At the r2SCAN-D4//ωB97X-D3(BJ) level, the gas-phase dissociative electron attachment e⁻ + InClI → InI + Cl⁻ (remark: not checked against measurements) shows a reaction threshold energy from thermochemistry at 0 K of -1.36 eV. According to PBE0-D3(BJ)//ωB97X-D3(BJ), the gas-phase dissociative ionization e⁻ + SbClBr2 → SbBr2⁺ + Cl + 2 e⁻ (remark: not checked against measurements) has a reaction threshold energy from thermochemistry at 0 K of 11.39 eV.